First-principles data

Task: estimate the hybrid DFT (HSE06) result for tetragonal PbSnOs₂V₂Li₂ (P-4m2, tetragonal).
Answer: formation energy referenced to the F-43m phases of LiVOsSn and LiVOsPb 0.390 meV/atom